We ran r²SCAN on Cu3GeS4 (space group #31) and found that its mass per unit volume is 4.52 g/cm3, its cohesive energy per atom is 3.83 eV per atom and its DOS(EF) is 0.513 per eV per atom. We ran r²SCAN+rVV10 on ZnTe (space group F-43m) and found that its mass per unit volume is 5.70 g/cm3 and its cohesive energy per atom is 2.63 eV per atom. Experiment gives ZnTe (F-43m) a density of 5.51 g/cm³ (cubic, 298 K) and a cohesive energy of 2.28 eV per atom (heats of formation). When MoAl3 (space group #71) is calculated with r²SCAN, the mass per unit volume is 4.91 g/cm3, the cohesive energy per atom is 4.41 eV per atom and the DOS(EF) is 0.328 per eV per atom. When La32Co2Ni22Rh8C (space group #42) (no spin) is calculated with r²SCAN, the mass per unit volume is 7.53 g/cm3, the cohesive energy per atom is 4.81 eV per atom and the DOS(EF) is 0.674 per eV per atom. We ran r²SCAN on BaSnS2 (space group #14) and found that its mass per unit volume is 4.48 g/cm3, its signed distance to the hull of all other phases (positive above) is -19 meV/atom and its cohesive energy per atom is 4.31 eV per atom. In experiments on BaSnS2 (P21/c), the density is 4.65 g/cm³ (monoclinic, calculated from X-ray cell). When Sr7Cu8InO16 (space group I-4m2) is calculated with r²SCAN+U, the mass per unit volume is 5.96 g/cm3, the signed distance to the hull of all other phases (positive above) is 51 meV/atom and the DOS(EF) is 0.11 per eV per atom. We ran r²SCAN+rVV10 on Ag2CdSiSe4 (space group #121) and found that its mass per unit volume is 5.52 g/cm3, its signed distance to the hull of all other phases (positive above) is 30 meV/atom and its cohesive energy per atom is 3.32 eV per atom. When copper(II) tetracyanoborate (CuB2C8N8) (space group #12) is calculated with r²SCAN+rVV10, the mass per unit volume is 1.74 g/cm3, the signed distance to the hull of all other phases (positive above) is 633 meV/atom and the cohesive energy per atom is 5.82 eV per atom. When HgZn3S4 (space group #121) is calculated with r²SCAN+rVV10, the mass per unit volume is 5.26 g/cm3, the signed distance to the hull of all other phases (positive above) is 19 meV/atom and the cohesive energy per atom is 3.02 eV per atom. When RhInSb (space group #64) is calculated with r²SCAN+rVV10, the mass per unit volume is 9.23 g/cm3, the signed distance to the hull of all other phases (positive above) is 77 meV/atom, the cohesive energy per atom is 4.15 eV per atom and the DOS(EF) is 0.38 per eV per atom. When YGeSi (space group Cmcm) is calculated with r²SCAN, the mass per unit volume is 5.02 g/cm3, the signed distance to the hull of all other phases (positive above) is 68 meV/atom, the cohesive energy per atom is 4.83 eV per atom and the DOS(EF) is 0.41 per eV per atom. When breyite (calcium metasilicate) (space group #2) is calculated with r²SCAN, the mass per unit volume is 3.08 g/cm3, the signed distance to the hull of all other phases (positive above) is 14 meV/atom and the cohesive energy per atom is 6.30 eV per atom. Measurements on CaSiO3 (P-1) find a density of 2.915 g/cm³ (wollastonite, triclinic). We ran r²SCAN on Pt5Cu (space group #12) and found that its mass per unit volume is 19.49 g/cm3, its signed distance to the hull of all other phases (positive above) is 36 meV/atom, its cohesive energy per atom is 5.45 eV per atom and its DOS(EF) is 1.33 per eV per atom. When PtSeS (space group #156) is calculated with r²SCAN+D4, the mass per unit volume is 8.43 g/cm3 and the signed distance to the hull of all other phases (positive above) is 11 meV/atom. We ran r²SCAN on Pt4Cu3Sn (space group #139) and found that its mass per unit volume is 15.69 g/cm3, its signed distance to the hull of all other phases (positive above) is -6 meV/atom, its cohesive energy per atom is 4.99 eV per atom and its DOS(EF) is 0.34 per eV per atom. When double perovskite Mn2FeReO6 is calculated with r²SCAN+U, the mass per unit volume is 6.90 g/cm3 and the signed distance to the hull of all other phases (positive above) is 58 meV/atom.